In7GaSe6S2 (P3m1), Cd substituting for In (site 2 of 7), 1 in 21 by HSE06+D3(BJ) → calculated max. energy gap near E<sub>F</sub> 0.940 eV, calculated highest occupied to lowest unoccupied eigenvalue gap 0.000 eV, maximum site-projected spin moment 0.101 Bohr magnetons
Al<sub>4</sub>In<sub>2</sub>P<sub>5</sub>Sb (P3m1, trigonal), neutral P<sub>In</sub> defect (next to 4 P), periodic cell with 36 atoms by sX-LDA → calculated max. energy gap near E<sub>F</sub> 0.249 eV, calculated highest occupied to lowest unoccupied eigenvalue gap 0.249 eV
Nb<sub>5</sub>Ir<sub>4</sub>Rh intermetallic (P4/mmm, tetragonal), (101) facet, thickness t = 11.2 Å by PET-MAD-S 1.6 (machine-learned potential) → surface formation energy 2.91 J/m2
Ga<sub>2</sub>InP<sub>2</sub>Sb (Cm, monoclinic), neutral Sb<sub>In</sub> defect, 36-atom host supercell, chemical potentials taken from the elemental phases by HSE (remark: doubtful: it includes the strain energy of another functional's geometry) → formation energy 2.27 eV
Ti2FePt2CuAl2 (P-4m2), neutral Cu-on-Fe antisite, 32-atom cell, from the pure elements by PET-OMat-S (machine-learned potential) → formation energy -0.05 eV
ordered CuAlTe<sub>0.25</sub>Se<sub>0.75</sub>S (P1, triclinic) by GGA-PBEsol → atomic volume 20.3 Å^3/atom
Cu2HgSnSe2S2 (Fmm2) by SOGGA → E<sub>f</sub> -0.27 eV/atom
ordered Mg<sub>0.5</sub>Hg<sub>0.5</sub>S (Cm, monoclinic) by r²SCAN → E<sub>f</sub> -0.94 eV/atom